formula	system	method	remark	mean ICOHP per Cl-Ga bond, added Cl with 1 Ga neighbors [eV]	average Cl–Ga ICOBI of added Cl atoms coordinated to 1 Ga
GaN (10-10) slab with every top Ga bonded to one NH2 and every top N to one H, after swapping 6.1 NH2/nm² for Cl	0.99 nm² cell	r2SCAN+rVV10	from a provisional projection	-7.10	0.89